Computed values

* amorphous In-Ga oxide (In:Ga = 1:1), Ga atom (with a share of the trapped electrons; neighbours O at 1.92, 1.99, 2.06 and 2.16 Å; nearest metal Ga at 2.56 Å; 1.7 Å from the defect) at an O vacancy (charge 0; the missing O was bonded to 1 In and 2 Ga; nearest metals Ga at 1.7 Å, Ga at 1.7 Å, In at 2.5 Å, In at 2.9 Å and Ga at 3.2 Å): r2SCAN (remark: such values missed their lab check; a learned potential made the glass) quadrupole coupling C_Q of ⁷¹Ga -18.1 MHz, field-gradient asymmetry η 0.50
* amorphous Ga-Zn oxide (Ga:Zn = 1:1), Ga atom (bonded to 5 O; to 4 O without the defect; 3.71 Å from the defect) at an O vacancy (charge +2; the missing O was bonded to 1 Ga and 3 Zn; nearest metals Ga at 2.1 Å, Zn at 2.2 Å, Zn at 2.2 Å, Zn at 2.2 Å and Ga at 3.0 Å): HSE06 on r2SCAN geometries (remark: such values missed their lab check; a learned potential made the glass; includes a lasting rearrangement of the glass) quadrupole coupling C_Q of ⁷¹Ga -27.5 MHz
* InGaZnO4 quenched into the amorphous state at 3 K ps⁻¹, Ga atom (bonded to 5 O; to 4 O without the defect; 3.25 Å from the defect) at an O vacancy holding one H (charge -1; as H on metal; the missing O was bonded to 2 In and 1 Zn; nearest metals Zn at 1.4 Å, Ga at 1.5 Å, In at 2.4 Å, Zn at 2.9 Å and Zn at 3.5 Å): HSE06 on r2SCAN geometries (remark: such values missed their lab check; a learned potential made the glass; metals trap two of the electrons, and in HSE06 such forms are almost never as stable as charge +1) quadrupole coupling C_Q of ⁷¹Ga 12.7 MHz
* amorphous Ga-Zn-O with Ga:Zn = 5:1, Ga atom (bonded to 5 O; 3.88 Å from the defect) at an O vacancy (charge +2; the missing O was bonded to 2 Ga and 2 Zn; nearest metals Ga at 2.2 Å, Ga at 2.4 Å, Zn at 2.5 Å, Zn at 2.7 Å and Ga at 3.0 Å): LAK on r2SCAN geometries (remark: such values missed their lab check; a learned potential made the glass; includes a lasting rearrangement of the glass) quadrupole coupling C_Q of ⁷¹Ga 4.5 MHz
* a-In–Ga–Zn–O with cation ratio In:Ga:Zn = 3:1:2, Ga atom (neighbours O at 1.84, 1.85 and 1.89 Å; H at 1.55 Å; nearest metal Ga at 3.00 Å; 1.55 Å from the defect) at an O vacancy holding one H (charge -1; as H on metal; the missing O was bonded to 2 In and 1 Ga; nearest metals Ga at 1.8 Å, In at 2.2 Å, In at 2.4 Å, Ga at 3.4 Å and Zn at 3.5 Å): LAK on r2SCAN geometries (remark: such values missed their lab check; a learned potential made the glass; it may ionize in a larger cell; metals trap two of the electrons, and in HSE06 such forms are almost never as stable as charge +1) quadrupole coupling C_Q of ⁷¹Ga -22.7 MHz, field-gradient asymmetry η 0.24
* amorphous In-Ga-O with In:Ga = 2:1, Ga atom (bonded to 4 O; 1.91 Å from the defect) at an O vacancy holding one H (charge +1; as H on metal; the missing O was bonded to 2 In and 1 Ga; nearest metals Ga at 1.9 Å, In at 2.0 Å, In at 2.1 Å, Ga at 3.4 Å and In at 3.6 Å): r2SCAN (remark: such values missed their lab check; a learned potential made the glass) quadrupole coupling C_Q of ⁷¹Ga 23.5 MHz, field-gradient asymmetry η 0.82
* amorphous In-Ga-O with In:Ga = 1:2, Ga atom (bonded to 5 O at 1.80 to 2.34 Å), defect-free quenched configuration #2: HSE06 on r2SCAN geometries (remark: such values missed their lab check; a learned potential made the glass; the sign means little, as η is near 1) quadrupole coupling C_Q of ⁷¹Ga -24.6 MHz
* a-In–Ga–Zn–O with cation ratio In:Ga:Zn = 1:1:2, Ga atom (bonded to 4 O; 3.74 Å from the defect) (the higher in coupling of 2 such) at an O vacancy holding one H (charge +1; as H on metal; the missing O was bonded to 1 In and 2 Zn; nearest metals Zn at 1.8 Å, Zn at 1.9 Å, In at 2.8 Å, Zn at 2.8 Å and Zn at 3.3 Å): LAK on r2SCAN geometries (remark: such values missed their lab check; a learned potential made the glass) quadrupole coupling C_Q of ⁷¹Ga 14.4 MHz
* a-In–Ga–Zn–O with cation ratio In:Ga:Zn = 2:1:1, Ga atom (bonded to 4 O at 1.81 to 1.92 Å) (the lower in coupling of 2 such), defect-free quenched configuration #5: r2SCAN with semicore states (remark: such values missed their lab check; a learned potential made the glass) quadrupole coupling C_Q of ⁷¹Ga -20.4 MHz
* amorphous In-Ga oxide (In:Ga = 1:5), Ga atom (with a share of the trapped electrons; neighbours O at 1.92, 1.96, 2.03 and 2.18 Å; nearest metal Ga at 2.48 Å; 4.47 Å from the defect) at interstitial H (charge -1; as a hydroxyl; nearest metals Ga at 2.4 Å, Ga at 2.4 Å, In at 2.5 Å, In at 2.6 Å and Ga at 3.0 Å): r2SCAN (remark: such values missed their lab check; a learned potential made the glass; metals trap two of the electrons, and in HSE06 such forms are almost never as stable as charge +1) quadrupole coupling C_Q of ⁷¹Ga -24.0 MHz, field-gradient asymmetry η 0.84
* a-In–Ga–Zn–O with cation ratio In:Ga:Zn = 4:2:3, Ga atom (bonded to 4 O at 1.83 to 1.87 Å), defect-free quenched configuration #5: r2SCAN (remark: such values missed their lab check; a learned potential made the glass) quadrupole coupling C_Q of ⁷¹Ga -9.0 MHz, field-gradient asymmetry η 0.78
* a-In–Ga–Zn–O with cation ratio In:Ga:Zn = 1:3:2, Ga atom (bonded to 4 O; 3.67 Å from the defect) at an O vacancy holding one H (charge -1; as H on metal; the missing O was bonded to 3 Ga; nearest metals Ga at 1.4 Å, In at 2.1 Å, Zn at 2.4 Å, Ga at 3.3 Å and Ga at 3.4 Å): HSE06 on r2SCAN geometries (remark: such values missed their lab check; a learned potential made the glass; metals trap two of the electrons, and in HSE06 such forms are almost never as stable as charge +1) quadrupole coupling C_Q of ⁷¹Ga -18.3 MHz
* a-In–Ga–Zn–O with cation ratio In:Ga:Zn = 1:1:4, Ga atom (bonded to 5 O; 3.54 Å from the defect) at an O vacancy holding one H (charge +1; as H on metal; the missing O was bonded to 1 Ga and 3 Zn; nearest metals Ga at 1.7 Å, Zn at 1.9 Å, Zn at 2.5 Å, Zn at 2.6 Å and Zn at 3.2 Å): r2SCAN (remark: such values missed their lab check; a learned potential made the glass; includes a lasting rearrangement of the glass) quadrupole coupling C_Q of ⁷¹Ga 23.2 MHz, field-gradient asymmetry η 0.88
* amorphous Ga2O3, Ga atom (bonded to 5 O; 3.33 Å from the defect) at an O vacancy holding two H (charge +2; as one H on metal and a hydroxyl; the missing O was bonded to 3 Ga; nearest metals Ga at 1.8 Å, Ga at 1.8 Å, Ga at 2.6 Å, Ga at 3.1 Å and Ga at 3.5 Å): HSE06 on r2SCAN geometries (remark: such values missed their lab check; a learned potential made the glass) quadrupole coupling C_Q of ⁷¹Ga -20.9 MHz
* amorphous In-Ga-Zn oxide (In:Ga:Zn = 1:4:1), Ga atom (bonded to 4 O; 3.39 Å from the defect) at interstitial H (charge -1; as H on metal; nearest metals Zn at 1.6 Å, Ga at 1.8 Å, Ga at 2.7 Å, Ga at 3.4 Å and Ga at 3.4 Å): r2SCAN (remark: such values missed their lab check; a learned potential made the glass; usually not the lowest form at this charge) quadrupole coupling C_Q of ⁷¹Ga 11.2 MHz, field-gradient asymmetry η 0.65
* a-In–Ga–Zn–O with cation ratio In:Ga:Zn = 2:2:1, Ga atom (bonded to 4 O at 1.81 to 1.93 Å), defect-free quenched configuration #1: HSE06 on r2SCAN geometries (remark: such values missed their lab check; a learned potential made the glass) quadrupole coupling C_Q of ⁷¹Ga 24.8 MHz